the first transition state in the aqueous cleavage of the Si-N bond of Si(NHSiH3)3-NH2 (a cluster model of silicon nitride) by NH2O⁻, 3 further explicit waters, etchant at 1 mol/L, associative path; at this point: Si-O forms by ωB97M-V/SMD//B3LYP-D4 => Si-N Wiberg bond order (bond to the leaving group) 0.78, intrinsic atomic orbital charge on the central Si 1.71 e, intrinsic atomic orbital charge on the leaving N -1.02 e, Si-O Wiberg bond order (forming bond) 0.14
gas-phase reaction PtMe2(cod) + SiH4 → PtHMe(cod) + SiH3Me, cod: 1,5-cyclooctadiene by r2SCAN-D4//PBE0-D3(BJ) (remark: not checked against measurements) => reaction enthalpy at 298 K -34.9 kJ/mol
amorphous InGaZnO4 of low density (4.75 g/cm³), O atom (bonded to 1 Ga and 2 Zn; 2.85 Å from the defect) at an O vacancy holding one H (charge -1; as H on metal; the missing O was bonded to 1 In, 1 Ga and 1 Zn; nearest metals Zn at 1.6 Å, Ga at 2.0 Å, In at 2.5 Å, Ga at 3.2 Å and Zn at 3.7 Å) by r2SCAN (remark: not checked against measurements; a learned potential made the glass; metals trap two of the electrons, and in HSE06 such forms are almost never as stable as charge +1; without the cell's charged background, about 0.2 eV higher per unit of positive charge; with the core hole its sign may differ) => initial-state O 1s binding-energy shift (relative to its element's mean in the defect-free film) -0.49 eV, initial-state O 1s binding-energy shift (relative to the same atom without the defect) -0.24 eV
H loss from CH3CHCH2* to give CH3CHCH* and H* on Si-terminated C49-TiSi2(021) (a axis shortest, b axis longest) by harmonic transition-state theory on rev-vdW-DF2 (remark: this method missed its lab check on barriers; the barrier may be too low, as DFT didn't follow the whole path) => log10 of the forward rate constant in s⁻¹ (200 °C) 5.2, log10 of the forward rate constant in s⁻¹ (300 °C) 6.5, log10 of the forward rate constant in s⁻¹ (400 °C) 7.5, log10 of the backward rate constant in s⁻¹ (300 °C, per site at unit coverages) 3.7, log10 of the reaction probability per collision from the gas (300 °C) -1.7
Ru, substitutional Ni (Ni_{Ru}) by PBEsol (remark: this method missed its lab check) => change in formation energy at a hydrostatic volume change of -1.5% -81 meV, change in formation energy at a hydrostatic volume change of +1.5% 73 meV, change in formation energy at -2% biaxial strain in the (001) plane -182 meV, change in formation energy at +2% biaxial strain in the (001) plane 118 meV, change in formation energy at -1% strain under uniaxial stress along [100] -32 meV, change in formation energy at +1% strain under uniaxial stress along [100] 24 meV
gas-phase reaction Al2(CH3CH(CH2)CH3)6 → 2 Al(CH3CH(CH2)CH3)3 by r2SCAN+rVV10//PBE0-D3(BJ) (remark: not checked against measurements) => dissociation enthalpy at 298 K 79.6 kJ/mol
aqueous-phase [In(CHN4)(H2O)5]2+, octahedral, singlet, ligand bound by 1 ring N; ligand, in any protonation state: tetrazolate by B3LYP-D4/C-PCM with no outer waters => O-H bond length of the most positive H 0.974 Å, zero-point energy 421.3 kJ/mol, coordination number of In 6
Al-doped wurtzite Ga0.75Sc0.25N with Al on 25% of cation sites, stress-free, one quasi-random Ga24Sc12Al12N48 cell, single domain by r2SCAN (remark: the same calculation in r2SCAN+rVV10 missed its lab check) => piezoelectric constant d33 9.7 pm/V, piezoelectric constant d31 -3.8 pm/V, piezoelectric constant d15 -2.9 pm/V, piezoelectric constant d33,f of a clamped film (along c) 6.31 pm/V
AlMe2Cl adsorbed on TiN(111), with a full layer of F in the places of the next N, coverage 1.08 per nm², intact by rev-vdW-DF2 (remark: not checked against measurements; an idealized termination; counts from the monomer, though the vapour can be largely dimers) => adsorption energy (negative if bound) -0.44 eV
gaseous TaCl5(SMe2)⁻, doublet, anion of: pentachloro(dimethyl sulfide)tantalum by ωB97X-D3(BJ) => zero-point energy 2.295 eV
amorphous In-Ga-Zn oxide (In:Ga:Zn = 1:3:6), H on metal at an O vacancy holding two H (charge +2) by r2SCAN (remark: such values missed their lab check, which had only other elements; a learned potential made the glass; some sites aren't minima in HSE06; some sites include a lasting rearrangement of the glass) => size of the quadrupole coupling C_Q of ²H (mean over 4 sites) 0.063 MHz, size of the quadrupole coupling C_Q of ²H (lowest of 4 sites) 0.037 MHz, size of the quadrupole coupling C_Q of ²H (highest of 4 sites) 0.079 MHz, scatter (1σ) of the size of the quadrupole coupling C_Q of ²H (over 4 sites) 0.018 MHz
single Mo adatom on Co(0001) with Zn in a quarter of its top layer by transition-state theory on RPBE (remark: not checked against measurements; the added element's arrangement is assumed) => rate per path of hopping in the easiest direction (25 °C) 1.5e-06 s⁻¹, rate per path of hopping in the easiest direction (100 °C) 0.0092 s⁻¹, rate per path of hopping in the easiest direction (250 °C) 200 s⁻¹, rate per path of hopping in the easiest direction (400 °C) 50000 s⁻¹
fcc Cu Σ9 (221)[1-10] symmetrical tilt grain boundary with Zn impurity, substituting for Cu 3.4 Å from the boundary plane, one solute atom per 0.77 nm² by r2SCAN (remark: this method missed its lab check) => segregation energy from a substitutional site in bulk Cu (negative if bound) 0.01 eV
the aqueous cleavage of the Ti-N bond of Ti(OH)3-NHTi(OH)3 (a cluster model of the oxidised surface of a nitride of Ti) by HF, 3 further explicit waters, etchant at 1 mol/L, a path on which the metal first binds the new group by ωB97M-V/SMD//B3LYP-D4 (remark: this method missed its lab check; includes the metal's uptake of water; the metal may hold too few waters; forms with a further bridge, which can be much lower, were left out) => Gibbs energy of the reactant complex relative to the separated reactants (25 °C) -30.5 kJ/mol, Gibbs energy of the first transition state relative to the separated reactants (Ti-F forms, 25 °C) -24.6 kJ/mol, Gibbs energy of the intermediate relative to the separated reactants (with the bond whole and a new group other than water on the metal, 25 °C) -49.3 kJ/mol, Gibbs energy of the second transition state relative to the separated reactants (Ti-N breaks, 25 °C) -26.9 kJ/mol, Gibbs energy of the product complex relative to the separated reactants (25 °C) -103.7 kJ/mol
polar orthorhombic (Pca21) HfO2 with Lu on 12.5% of the cation sites and Nb on 12.5% of the cation sites, stress-free, one quasi-random Hf24Lu4Nb4O64 cell by LDA (remark: not checked against measurements) => lattice constant a 5.187 Å, lattice constant b 4.982 Å, lattice constant c 5.007 Å
gaseous CHF2CHF2, name: 1,1,2,2-tetrafluoroethane by ωB97M-V without VV10//ωB97X-D3(BJ) => dipole moment 0.00 D, mean static electronic polarizability 4.63 Å³
ZrO2:Ga (Pca2₁, 6.25% cation-site substitution, 1.56% of O sites vacant for charge balance), (111) film at 0% biaxial strain, one quasi-random Zr30Ga2O63 cell, single domain, axis 1 the long one and 3 along the polarization as counted from fluorite by PBEsol (remark: not checked against measurements) => elastic constant C44 66 GPa, elastic constant C55 58 GPa, elastic constant C66 94 GPa
(0001) surface of GaN with hydrogen coverage outside the reaction site and a single scandium atom in the nearest like top-layer position not bonded to that site, reaction NH2* + H* → NH3(g) (recombinative desorption) at two neighbouring top atoms (Ga-NH2 and Ga-H), H on three top atoms in four, 1.05 nm² cell by r2SCAN+rVV10 (remark: the surface rearranged as it relaxed) => N-H distance at the transition state (a bond that the reaction forms) 1.37 Å, Ga-H distance at the transition state (a bond that the reaction breaks) 1.86 Å, Ga-N distance at the transition state (a bond that the reaction breaks) 1.96 Å, lower bound on the transition state's imaginary frequency 1191 cm-1
bare W(110), ordered monolayer of the phosphonic acid C12H11O3P (R-PO(OH)2 → RPO3H* + ½ H2, R = biphenyl-4-yl), 4.04 molecules per nm², 2 per cell by BEEF-vdW on rev-vdW-DF2 geometries (remark: not checked against measurements) => reaction energy per molecule (from the uncoated surface and the gas, negative if favourable) -2.76 eV, work function of the uncoated surface 5.07 eV
Ta2AlC (space group P6_3/mmc, #194), Co diffusing interstitially by PBEsol on r2SCAN geometries (remark: not checked against measurements) => migration barrier (within the (001) plane) 0.79 eV, upper bound on the migration barrier (in all three dimensions) 6.34 eV, solution energy at the highest saddle (against bulk Co) 1.37 eV
Si DB with Si_2O backbonding near the SiO2/Si(001) interface, 1.2 Å into the Si from interface 1, total charge 0, reaction: Si• + HCl → Si-Cl + H by r2SCAN (remark: one path at one site in one model; the released atom ends up bonded, not free; an end point may not be fully relaxed; the path dips below its start; the path dips below its end; not checked against measurements) => reaction energy (final less initial state) -0.95 eV
GaAs (space group F-43m, #216), Cu interstitial at the As-core Lomer dislocation, Burgers vector 1/2⟨110⟩, line along ⟨110⟩, glide plane (001), core structure: 5/7 ring, one defect per 16.0 Å of line by HSE06 on r2SCAN geometries (remark: the same calculation in r2SCAN missed its lab check in Si; includes the potential of a charged line, which depends on the cell; the crystal between the cell's cores is strongly sheared) => binding energy to the dislocation (positive if they attract, Fermi level 47% of the way up the gap, charge -1 at the core and +1 in the bulk) 0.24 eV, binding energy to the dislocation (positive if they attract, charge +1) 0.10 eV
an extra Li atom in hydrogenated amorphous silicon carbonitride (SiCN:H) with 21% H, charge +1, Fermi level at mid-gap, mean over cells' lowest sites by r2SCAN+rVV10 on r2SCAN geometries (remark: not checked against measurements; the glass is a bond-switching model; the guest binds to a flaw of the glass in some cells; the glass settled further in some cells) => solution energy (against bulk Li) -1.24 eV, solution energy (against a free Li atom) -2.86 eV
the gas-phase dissociative ionization e⁻ + GeF3 → GeF2 + F⁺ + 2 e⁻ by ωB97M-V//ωB97X-D3(BJ) (remark: not checked against measurements) => thermochemical threshold energy at 0 K 20.20 eV